Relaxed structures from a DFT study of F at the Σ9 (114)[1-10] symmetric tilt grain boundary in fcc Ir

They can include metastable forms and reference structures, such as a clean host or a free molecule. Learned potentials proposed many of the starting structures, and made any amorphous part.

A bicrystal and its third vector (FIr199), relaxed in r2SCAN:
200
Lattice="10.8752 0 0 5.4376 11.5349 -0.0033 0 -0.0066 23.2792" pbc="T T T"
Ir 4.757 9.434 0.515
Ir 7.477 9.434 0.513
Ir 10.197 9.434 0.515
Ir 12.915 9.447 0.518
Ir 3.399 4.57 0.565
Ir 6.117 4.565 0.558
Ir 8.837 4.565 0.558
Ir 11.555 4.57 0.565
Ir 0.68 0.211 0.767
Ir 3.399 0.211 0.767
Ir 6.117 0.211 0.76
Ir 8.837 0.211 0.76
Ir 6.119 7.218 1.71
Ir 8.835 7.218 1.71
Ir 11.554 7.225 1.712
Ir 14.275 7.225 1.712
Ir 2.039 2.49 1.789
Ir 4.759 2.489 1.783
Ir 7.477 2.491 1.781
Ir 10.195 2.489 1.783
Ir 6.118 9.688 2.722
Ir 8.836 9.688 2.722
Ir 11.547 9.686 2.732
Ir 14.283 9.686 2.732
Ir 4.758 5.177 2.878
Ir 7.477 5.178 2.882
Ir 10.196 5.177 2.878
Ir 12.915 5.179 2.88
Ir 0.678 0.706 3.38
Ir 3.401 0.706 3.38
Ir 6.124 0.71 3.37
Ir 8.83 0.71 3.37
Ir 4.765 7.761 3.966
Ir 7.477 7.769 3.971
Ir 10.19 7.761 3.966
Ir 12.915 7.761 3.967
Ir 3.397 3.258 4.175
Ir 6.12 3.263 4.175
Ir 8.834 3.263 4.175
Ir 11.557 3.258 4.175
Ir 7.477 10.368 4.902
Ir 10.198 10.368 4.885
Ir 12.915 10.369 4.893
Ir 15.631 10.368 4.885
Ir 3.401 5.838 5.199
Ir 6.115 5.827 5.204
Ir 8.839 5.827 5.204
Ir 11.553 5.838 5.199
Ir 2.039 1.35 5.63
Ir 4.76 1.359 5.607
Ir 7.477 1.36 5.611
Ir 10.194 1.359 5.607
Ir 6.12 8.442 6.217
Ir 8.834 8.442 6.217
Ir 11.552 8.436 6.216
Ir 14.278 8.436 6.216
Ir 2.039 3.889 6.454
Ir 4.76 3.892 6.452
Ir 7.477 3.893 6.457
Ir 10.194 3.892 6.452
Ir 11.548 10.961 7.135
Ir 14.281 10.961 7.135
Ir 6.13 10.98 7.168
Ir 8.825 10.98 7.168
Ir 4.76 6.516 7.499
Ir 7.477 6.521 7.504
Ir 10.195 6.516 7.499
Ir 12.915 6.505 7.487
Ir 3.424 1.967 7.846
Ir 11.53 1.967 7.846
Ir 6.12 1.934 7.891
Ir 8.834 1.934 7.891
Ir 12.915 9.033 8.514
Ir 4.784 9.053 8.525
Ir 7.477 9.087 8.544
Ir 10.17 9.053 8.525
Ir 3.395 4.561 8.632
Ir 6.118 4.563 8.631
Ir 8.836 4.563 8.631
Ir 11.559 4.561 8.632
Ir 4.769 0.07 9.443
Ir 10.185 0.07 9.443
Ir 7.477 0.078 9.451
Ir 3.4 7.124 9.833
Ir 6.116 7.114 9.832
Ir 8.839 7.114 9.832
Ir 11.554 7.124 9.833
Ir 2.039 2.666 9.986
Ir 4.751 2.704 10
Ir 7.477 2.716 10.006
Ir 10.203 2.704 10
F 2.04 0.607 10.11
Ir 6.113 9.616 10.81
Ir 8.841 9.616 10.81
Ir 11.556 9.678 10.78
Ir 14.274 9.678 10.78
Ir 3.398 4.812 11.17
Ir 6.122 4.823 11.176
Ir 8.833 4.823 11.176
Ir 11.556 4.812 11.17
Ir 6.119 2.086 12.147
Ir 8.835 2.086 12.147
Ir 3.405 2.156 12.174
Ir 11.549 2.156 12.174
Ir 4.75 6.919 12.209
Ir 10.204 6.919 12.209
Ir 12.915 6.943 12.197
Ir 7.477 6.964 12.184
Ir 7.477 11.301 12.426
Ir 10.176 11.319 12.368
Ir 12.915 11.312 12.394
Ir 15.653 11.319 12.368
Ir 2.039 4.3 13.347
Ir 4.763 4.31 13.349
Ir 7.477 4.292 13.344
Ir 10.192 4.31 13.349
Ir 11.557 9.02 13.434
Ir 14.273 9.02 13.434
Ir 6.116 8.999 13.462
Ir 8.838 8.999 13.462
Ir 2.039 1.826 14.362
Ir 4.757 1.824 14.355
Ir 7.477 1.826 14.357
Ir 10.197 1.824 14.355
Ir 3.398 6.345 14.524
Ir 6.121 6.344 14.521
Ir 8.834 6.344 14.522
Ir 11.556 6.345 14.524
Ir 7.477 10.808 14.991
Ir 10.199 10.809 15.013
Ir 12.915 10.806 15.011
Ir 15.63 10.809 15.013
Ir 3.4 3.755 15.599
Ir 6.117 3.753 15.598
Ir 8.837 3.753 15.598
Ir 11.554 3.755 15.599
Ir 4.758 8.261 15.824
Ir 7.477 8.26 15.827
Ir 10.196 8.261 15.824
Ir 12.915 8.256 15.823
Ir 0.677 1.148 16.53
Ir 3.401 1.148 16.53
Ir 6.121 1.144 16.527
Ir 8.834 1.144 16.527
Ir 4.758 5.682 16.842
Ir 7.477 5.679 16.84
Ir 10.196 5.682 16.842
Ir 12.915 5.681 16.841
Ir 6.119 10.159 17.252
Ir 8.835 10.159 17.252
Ir 11.554 10.155 17.256
Ir 14.275 10.155 17.256
Ir 2.039 3.082 17.847
Ir 4.758 3.081 17.847
Ir 7.477 3.082 17.846
Ir 10.196 3.081 17.847
Ir 6.117 7.629 18.099
Ir 8.837 7.629 18.099
Ir 11.555 7.628 18.101
Ir 14.274 7.628 18.101
Ir 2.039 0.552 18.775
Ir 4.758 0.552 18.775
Ir 7.477 0.552 18.78
Ir 10.197 0.552 18.775
Ir 3.399 5.005 19.127
Ir 6.118 5.004 19.128
Ir 8.836 5.004 19.128
Ir 11.555 5.005 19.127
Ir 4.757 9.57 19.541
Ir 7.477 9.569 19.535
Ir 10.197 9.57 19.541
Ir 12.915 9.569 19.538
Ir 3.398 2.48 20.155
Ir 6.117 2.481 20.155
Ir 8.837 2.481 20.155
Ir 11.556 2.48 20.155
Ir 4.758 6.942 20.276
Ir 7.477 6.944 20.274
Ir 10.196 6.942 20.276
Ir 12.915 6.942 20.278
Ir 6.118 11.428 21.082
Ir 8.837 11.428 21.082
Ir 11.556 11.429 21.081
Ir 14.274 11.429 21.081
Ir 4.757 4.395 21.471
Ir 7.477 4.395 21.471
Ir 10.197 4.395 21.471
Ir 12.915 4.391 21.474
Ir 6.118 8.791 21.655
Ir 8.836 8.791 21.655
Ir 11.555 8.791 21.657
Ir 14.275 8.791 21.657
Ir 2.039 1.817 22.407
Ir 4.757 1.817 22.404
Ir 7.477 1.821 22.403
Ir 10.197 1.817 22.404
Ir 4.759 6.683 22.825
Ir 7.477 6.682 22.825
Ir 10.195 6.683 22.825
Ir 12.915 6.683 22.826
